Simulation summary

## Ag2Mn (C2/m, no. 12), (010) biaxial strain, ε = +0.5%
DFT-r2SCAN results
net magnetic moment μ: 0.00 Bohr magnetons per atom

## ZnMn3Ca4 (Pmm2, no. 25)
DFT-PBEsol results
net magnetic moment μ: 1.27 Bohr magnetons per atom

## Mn2CrI6 (C2/m, no. 12), (001) biaxial strain, ε = -0.5%
r2SCAN+rVV10 results
net magnetic moment μ: 1.56 Bohr magnetons per atom

## ordered Hf0.5Ti0.5Cl3 (Fm-3m, no. 225)
PBEsol+SOC results
net magnetic moment μ: 0.25 Bohr magnetons per atom

## AuRh6Cr (P4/mmm, no. 123)
WC results
net magnetic moment μ: 0.04 Bohr magnetons per atom

## FeUS3 (Cmcm, no. 63), uniaxial strain ∥ [001]: +2.4%, transverse dimensions constant
DFT-PBEsol results
net magnetic moment μ: 0.40 Bohr magnetons per atom

## Ni9PtFeMn (P4mm, no. 99), (001) biaxial strain, ε = -3.6%
WC results
net magnetic moment μ: 0.96 Bohr magnetons per atom

## FePd2Ag (P4/mmm)
r2SCAN+rVV10 results
remark: doubtful: it relaxed to a cell whose proportions differ from the given one's by over 8%
net magnetic moment μ: 0.97 Bohr magnetons per atom

## CoPd2 (Cmcm), spins 90° spiral
DFT-PBEsol results
net magnetic moment μ: 0.00 Bohr magnetons per atom

## Rh3Mn2Ge (P-3m1, no. 164), under 6 GPa pressure
MS-PBEl results
net magnetic moment μ: 1.50 Bohr magnetons per atom

## PtCo4V2GeSi4 (I4mm, no. 107)
DFT-r2SCAN results
net magnetic moment μ: 0.26 Bohr magnetons per atom

## Fe2Pd3Ni3 (Pm), -1.5% biaxial strain in the (001) plane
AM05 results
net magnetic moment μ: 1.03 Bohr magnetons per atom

## Gd3Ga5O12 (Ia-3d)
DFT-HSE06 results
net magnetic moment μ: 1.05 Bohr magnetons per atom

## Cr5Mn (Cmmm)
DFT-r2SCAN results
remark: doubtful
net magnetic moment μ: 0.07 Bohr magnetons per atom

## NiFe3Cu4 (P-4m2, no. 115)
optB88-vdW results
net magnetic moment μ: 1.02 Bohr magnetons per atom

## MnRu4Si3 (I4/mmm)
DFT-HSE06 results
net magnetic moment μ: 0.00 Bohr magnetons per atom

## CuS2C2O6F6 (P-1, no. 2), -0.5% [010] uniaxial strain
rev-vdW-DF2 results
net magnetic moment μ: 0.06 Bohr magnetons per atom

## GaCu2Fe (P4/mmm, no. 123)
DFT (LDA) results
net magnetic moment μ: 0.34 Bohr magnetons per atom

## Fe6CN2 (P-31m, no. 162)
OFR2 results
net magnetic moment μ: 1.04 Bohr magnetons per atom

## Co3FeSc2 (R-3m, no. 166), (0001) biaxial strain, ε = +0.8%
TASK results
net magnetic moment μ: 0.82 Bohr magnetons per atom

## SnDy4SiS2 (I-4m2, no. 119)
DFT-PBEsol results
net magnetic moment μ: 2.39 Bohr magnetons per atom

## EuSrTi2O6 (I-42m), at 2 GPa
DFT-HSE06 results
net magnetic moment μ: 0.70 Bohr magnetons per atom

## ε-Fe3N, up-down-up-down spin configuration
vdW-DF2 results
net magnetic moment μ: 0.00 Bohr magnetons per atom
lab value: Fe3N (ε, P6322): saturation moment per atom = 1.5 μB

## MoVCrN3 (P3m1, no. 156)
DFT (LDA) results
net magnetic moment μ: 0.21 Bohr magnetons per atom

## WCo5 (Cmmm), on the lattice of MnCo5
DFT-r2SCAN results
net magnetic moment μ: 0.92 Bohr magnetons per atom

## ZnCr (P4/nmm, no. 129), parallel spins
DFT (LDA) results
net magnetic moment μ: 0.00 Bohr magnetons per atom

## Fe3Co5 (Pmm2), on the lattice of Ir3Co5
DFT-PBEsol results
remark: doubtful: a control may not isolate what it is meant to, or may not be quite as described
net magnetic moment μ: 2.01 Bohr magnetons per atom

## Ta2VScO8 (P2, no. 3), (001) biaxial strain, ε = -3%
SCAN+rVV10 results
net magnetic moment μ: 0.17 Bohr magnetons per atom

## V5Ba5O14 (P-3m1, no. 164), (0001) biaxial strain, ε = +1.5%
DFT-r2SCAN results
net magnetic moment μ: 0.29 Bohr magnetons per atom

## SnCrRbSe4 (P1, no. 1), ordering with P1 symmetry, 67% of pairs unlike
DFT-HSE06 results
net magnetic moment μ: 0.43 Bohr magnetons per atom

## AgFeClBr3 (P1)
N12 results
net magnetic moment μ: 0.00 Bohr magnetons per atom

## UPd2Si2 (I4/mmm)
HSE12 results
net magnetic moment μ: 0.00 Bohr magnetons per atom